How well do first-principles methods describe NdAuPb (P63/mmc)?

### Lattice constant a
| source | value | notes |
|---|---|---|
| measured | 4.764 Å | CaIn2 type, X-ray powder diffraction |
| PBEsol | 4.897 Å | calculated |

### Lattice constant c
| source | value | notes |
|---|---|---|
| measured | 7.628 Å | CaIn2 type, X-ray powder diffraction |
| PBEsol | 7.152 Å | calculated |